First-principles data

formula & case & method & remark & result \\
\hline
Mo(110) bearing an acac adlayer & 1.12 nm² cell, acac: acetylacetonate & optB88-vdW//rev-vdW-DF2 & not checked against measurements; a forced packing, past saturation & mean formation energy per adsorbate (4.5 per nm², against CH4(g), H2O(g) and H2(g)) 3.60 eV \\
I-adatom-covered C49-TiSi$_2$(021) (Si-terminated, axes a < c < b) & supercell area of 1.36 nm² & optB88-vdW//rev-vdW-DF2 & not checked against measurements; the surface itself rearranges & mean formation energy per adsorbate (8.8 per nm², against I2(g)) -1.07 eV \\
(CH$_3$)$_3$CN adlayer on the Si-terminated (10$\bar{1}$1) surface of hexagonal MoSi$_2$ & supercell area of 1.78 nm² & r2SCAN+rVV10//rev-vdW-DF2 & not checked against measurements; the surface itself rearranges; may be far too high, as forms that rebuild the surface were set aside & mean formation energy per adsorbate (4.5 per nm², against CH4(g), NH3(g) and H2(g)) 2.98 eV \\
an adlayer of OH on Rh(211) & 1.07 nm² cell & optB88-vdW//rev-vdW-DF2 & at best metastable in rev-vdW-DF2 & mean formation energy per adsorbate (9.4 per nm², against H2O(g) and H2(g)) -0.27 eV \\
H adatom layer on CoSi$_2$(110) terminated by both Co and Si atoms & supercell area of 1.21 nm² & RPBE//rev-vdW-DF2 & not checked against measurements; the surface itself rearranges; at best metastable in rev-vdW-DF2 & mean formation energy per adsorbate (23.9 per nm², against H2(g)) 0.12 eV \\
Ru(10$\bar{1}$5) bearing an acac adlayer & 1.69 nm² cell, acac: acetylacetonate & RPBE//rev-vdW-DF2 & not checked against measurements & mean formation energy per adsorbate (0.6 per nm², against CH4(g), H2O(g) and H2(g)) 5.13 eV; mean formation energy per adsorbate (1.2 per nm², against CH4(g), H2O(g) and H2(g)) 5.40 eV; mean formation energy per adsorbate (1.8 per nm², against CH4(g), H2O(g) and H2(g)) 5.55 eV; mean formation energy per adsorbate (2.4 per nm², against CH4(g), H2O(g) and H2(g)) 5.68 eV; mean formation energy per adsorbate (3.0 per nm², against CH4(g), H2O(g) and H2(g)) 6.17 eV; mean formation energy per adsorbate (4.1 per nm², against CH4(g), H2O(g) and H2(g)) 6.72 eV \\
an adlayer of BH on Ir(111) & 1.03 nm² cell & optB88-vdW//rev-vdW-DF2 & - & mean formation energy per adsorbate (15.5 per nm², against BH3(g) and H2(g)) -1.91 eV; mean formation energy per adsorbate (17.4 per nm², against BH3(g) and H2(g)) -1.68 eV; mean formation energy per adsorbate (21.3 per nm², against BH3(g) and H2(g)) -1.34 eV; mean formation energy per adsorbate (23.3 per nm², against BH3(g) and H2(g)) -1.17 eV \\
H adatom layer on the (110) face of tungsten & supercell area of 1.14 nm² & r2SCAN+rVV10//rev-vdW-DF2 & - & mean formation energy per adsorbate (16.7 per nm², against H2(g)) -0.77 eV; mean formation energy per adsorbate (22.0 per nm², against H2(g)) -0.60 eV; mean formation energy per adsorbate (23.7 per nm², against H2(g)) -0.54 eV \\
an adlayer of atomic O on Pt(111) & 1.29 nm² cell & optB88-vdW//rev-vdW-DF2 & the surface itself rearranges; at best metastable in rev-vdW-DF2 & mean formation energy per adsorbate (11.7 per nm², against O2(g)) -0.71 eV \\
an adlayer of OH on Ni/Si-terminated NiSi(010) (axes b < a < c) & 1.16 nm² cell & optB88-vdW//rev-vdW-DF2 & not checked against measurements & mean formation energy per adsorbate (0.9 per nm², against H2O(g) and H2(g)) -1.26 eV; mean formation energy per adsorbate (6.9 per nm², against H2O(g) and H2(g)) -1.44 eV \\
adsorbed F atoms on the Ni-terminated δ-Ni$_2$Si(100) facet (b < a < c setting) & supercell area of 1.05 nm² & r2SCAN+rVV10//rev-vdW-DF2 & not checked against measurements; the surface itself rearranges; at best metastable in rev-vdW-DF2; may be far too high, as forms that rebuild the surface were set aside & mean formation energy per adsorbate (13.4 per nm², against F2(g)) -3.38 eV \\
adlayer of CH$_3$C on Si-terminated PtSi(011) (axes b < a < c) & supercell area of 1.58 nm² & rev-vdW-DF2 & not checked against measurements & mean formation energy per adsorbate (0.6 per nm², against CH4(g) and H2(g)) 2.44 eV \\